reaction Ru(cyclo[CH2CHCHCHCHCH])* → Ru* + cyclo[CH2CHCHCHCHCH]* on Ru(0001) precovered with 9.8 O per nm², 1.02 nm² cell | rev-vdW-DF2 (remark: the barrier may be too high, as the path starts above the reactants' lowest state; the layer rearranges into a higher form than its reference, and a lower one may exist; DFT didn't follow the whole path) | Ru-C distance in the transition state (breaking bond) 2.08 Å | magnitude of the transition state's imaginary frequency (rigid slab) 120 cm-1 | net Bader charge on the adsorbate in the transition state 0.61 e | zero-point correction to the forward barrier -0.05 eV